{"compound": "α-gallium nitride", "system": "Os atom occupying a Ga lattice site, charge +2, spin 1/2, about Cs symmetry, nucleus: Ga with 4 N at 1.91 to 2.05 Å, 3.21 Å from the atom with the most spin, mean of 2 alike", "method": "PBEsol on HSE06 geometries", "quadrupole coupling eQVzz/h of ⁶⁹Ga [MHz]": 32.6, "net spin on the atom (in its Voronoi cell) [electrons]": 0.013}
{"compound": "β-gallium oxide", "system": "Nb atom occupying a Ga lattice site, charge +1, spin 1/2, on the Ga site with 6 O at a mean 2.00 Å, about Cs symmetry, nucleus: Ga with 4 O at 1.82 to 1.88 Å, 3.49 Å from the atom with the most spin, mean of 2 alike", "method": "HSE", "quadrupole coupling eQVzz/h of ⁶⁹Ga [MHz]": 18.8, "field-gradient asymmetry η": 0.48, "net spin on the atom (in its Voronoi cell) [electrons]": 0.001, "net s spin on the atom (in its PAW sphere) [electrons]": 0.001}